Simulation summary

| formula | space group | system | theory | remark | result |
|---|---|---|---|---|---|
| HfZrO4 | Pc | Ga on Hf's site next to a vacancy of O, polar orthorhombic phase, Hf and Zr in alternate (001) planes, charge 0, spin 1/2, on the O site with 2 Hf and 1 Zr at a mean 2.11 Å, about C1 symmetry, nucleus: Zr with 6 O at 2.01 to 2.19 Å, 3.98 Å from the atom with the most spin | PBEsol on HSE06 geometries | this charge is never the stable one | quadrupole interaction constant eQV_zz/h for zirconium-91 -71.5 MHz; integrated spin magnetization in the atom's Voronoi volume 0.072 electrons |
| SiO2(101) (α-cristobalite, 4.9 single silanols/nm²) | - | band of the Si-O stretch of OH bonded to Si (one mode per cell) at the reacting site after the step O-H* + Hf(OEt)4 → O-Hf(OEt)3* + EtOH, lateral cell size 1.6 nm² | r2SCAN+rVV10 | such values missed their lab check in r2SCAN+rVV10; the product may have lower forms | harmonic normal-mode frequency 970 cm^-1; harmonic frequency with H replaced by D 967 cm^-1 |
| uncoated NiAl(110) substrate | - | ordered monolayer of the phosphonic acid C12H24F3O3P (R-PO(OH)2 → RPO3H* + ½ H2, R = 12,12,12-trifluorododecyl), molecular coverage 3.46 nm⁻², 2 per periodic cell | rev-vdW-DF2 | this kind of calculation missed its lab check; such tilts were far too large | average tail tilt angle from the surface normal 49.5 degrees |
| amorphous 3:1:1 indium-gallium-zinc oxide | - | Ga atom (bonded to 4 O; to 5 O without the defect; 3.85 Å from the defect) at an O vacancy (charge +2; the missing O was bonded to 2 In and 2 Zn; nearest metals In at 2.0 Å, In at 2.2 Å, Zn at 2.6 Å, Zn at 2.9 Å and Zn at 3.1 Å) | r2SCAN | not checked against measurements; a learned potential made the glass; includes a lasting rearrangement of the glass; without the cell's charged background, about 0.2 eV higher per unit of positive charge; with the core hole its sign may differ | initial-state Ga 1s core-level binding energy shift relative to the Ga average in the defect-free film 0.18 eV; initial-state Ga 1s core-level binding energy shift relative to the same atom in the defect-free structure 0.15 eV |
| reaction Ir(EtCp)(chd)* + O* → Ir(EtCp)* + cyclo[CH(O)CHCH2CH2CHCH]* on Ir(111) precovered with 7.4 O per nm² | - | 1.61 nm² cell, chd: 1,3-cyclohexadiene | r2SCAN+rVV10//rev-vdW-DF2 | the same calculation in rev-vdW-DF2 missed its lab check on clean surfaces' barriers; the clean surface's value is doubtful; DFT didn't follow the whole path; it binds differently on the clean surface; the clean surface's cell may differ in width | E_TS(covered) − E_TS(clean), both relative to the gas phase 0.98 eV |
| HfO2 | #29 | Vac_O–Sr_Hf, lowest-energy structure taken separately for each charge | HSE06 | not checked against measurements | trap level E_t − E_v (0/-1) 4.29 eV; pressure coefficient of the energy separation from the VBM up to the (0/-1) level 1 meV/GPa; d(E_C − E_T)/dp, 0/-1 level 7 meV/GPa |
| gas-phase formation of SiCl(CH3)(NH2)2 and CH4 from SiCl(CH3)2(NH2) and NH3 by protonolysis | - | - | r2SCAN-D4//ωB97X-D3(BJ) | the same calculation in ωB97M-V missed its lab check on activation energies | activation enthalpy at 298 K relative to the separated reactants on the singlet surface 156.6 kJ mol⁻¹ |
| polar orthorhombic Hf0.5Zr0.5O2 (space group 29) with cation-site Tm at 12.5% and compensating O vacancies on 3.12% of the O sublattice | - | no applied stress, random alloy modelled by one Hf14Zr14Tm4O62 SQS, single-domain, axis convention: 1 the longest axis, 3 parallel to P on the fluorite-referenced branch | r2SCAN+rVV10 | not checked against measurements; functionals disagree widely | piezoelectric modulus d33 -1.2 pm/V; effective piezoelectric coefficient d33,f of a clamped film along c -1.63 pm/V |
| monoclinic ZrO2 | - | H_i–La_Zr, charge +1, spin 1/2, about C1 symmetry, nucleus: Zr with 7 O at 2.01 to 2.37 Å, 2.13 Å from the atom with the most spin | HSE06 | a lower, rearranged state exists | quadrupole interaction constant eQV_zz/h for zirconium-91 -45.5 MHz; quadrupole asymmetry parameter 0.13; integrated spin magnetization in the atom's Voronoi volume -0.015 electrons; s-projected spin magnetization within the atom's PAW sphere -0.002 electrons; d contribution to the site's PAW-sphere spin magnetisation -0.011 electrons |
| oxygen dangling bond (two aluminum neighbors) with added hydrogen close to the interface of amorphous Al2O3 on single-layer WSe2 | - | within non-crystalline Al2O3, 1.5 Å from interface no. 1 | HSE06+D3(BJ) | one site in one model; a lower structure may be missing; not checked against measurements | binding energy (positive if bound) relative to interstitial H 4.8 Å into the amorphous Al2O3 (Fermi level at the VBM of monolayer WSe2) 1.92 eV; binding energy (positive if bound) relative to interstitial H 4.8 Å into the amorphous Al2O3 (Fermi level at mid-gap of monolayer WSe2) 1.92 eV; binding energy (positive if bound) relative to interstitial H 4.8 Å into the amorphous Al2O3 (Fermi level at the CBM of monolayer WSe2) 1.54 eV |
| AlN | - | Ag_Al, charge -1, spin 1/2, about C3v symmetry, nucleus: Al with 4 N at 1.84 to 1.91 Å, 4.97 Å from the atom with the most spin, mean of 3 alike | HSE06 | - | ²⁷Al C_Q -3.43 MHz; quadrupole asymmetry parameter 0.45; integrated spin magnetization in the atom's Voronoi volume 0.004 electrons; PAW-sphere p spin population of the atom 0.001 electrons; d contribution to the site's PAW-sphere spin magnetisation 0.002 electrons |
| the reaction SiH(CH3)3* → Si(CH3)3* + H* on Mo(110) precovered with 2.9 (CH3)3CN per nm² | - | 1.75 nm² cell | RPBE//rev-vdW-DF2 | the saddle is mainly another motion than the bond's breaking; the reactant is unbound in this method, so this means little | intrinsic activation energy of the surface step, from the adsorbed reactant 1.84 eV |
| an interstitial O2 molecule in amorphous In-Ga oxide (In:Ga = 1:5) | - | mean over sites beside voids | r2SCAN | a learned potential made the glass; not checked against measurements; only 4 of 8 sites gave a value; it may sooner change its charge at most sites; a lower hop is often missed; one hop doesn't show how mobile it is; the sites that gave a value needn't be typical | barrier height of the easiest single hop of O2 to a new site, charge state 0 1.96 eV |
| NbAl3 | #139 | Cl_i, another low-energy site, Cl with 3 Al and 2 Nb neighbors, 1.35 Å from the nearest ideal Al lattice position | RPBE on rescaled r2SCAN geometries | not checked against measurements | energy relative to the most stable r2SCAN site (Cl with 5 Al and 1 Nb neighbors) excluding zero-point energy 0.14 eV |
| wurtzite ZnO(10-10) surface, hydroxylated to 3.0 terminal OH nm⁻² and 3.0 bridging OH nm⁻², with 3.0 H2O nm⁻² | - | reaction O-H* + Ti(OiPr)4 → O-Ti(OiPr)3* + iPrOH (first ligand exchange), 1.34 nm² slab cell | HSE06-D3(BJ)//r2SCAN+rVV10 | not checked against measurements | reactant adsorption energy (negative if bound) -1.51 eV; reaction energy ΔE, separated reactants → separated products -0.08 eV; energy of the separated products relative to the separated reactants, at the best site found -1.02 eV; pre-desorption reaction energy, from separated reactants to adsorbed products -1.23 eV; product desorption energy 1.15 eV |
| cubic diamond (C) | - | O_C–Ge_C, charge 0, Cs symmetry, atom: the defect's O, with 2 C and 1 Ge as neighbours | PBEsol at r2SCAN's lattice | - | Einstein wavenumber ν̃_E in the stiffest direction with the remaining atoms held fixed 859 cm^-1 |